Within PBEsol on rescaled r²SCAN geometries, the Ru-F complex formed by replacing two Cu atoms with one Ru and one F in Cu (space group Fm$\bar{3}$m) (108-site supercell) (remark: the same calculation in r2SCAN missed its lab check on indium's pairs in Cu and Ag) is found to have a binding energy (of the most stable configuration found, positive if they attract) of 0.029 eV.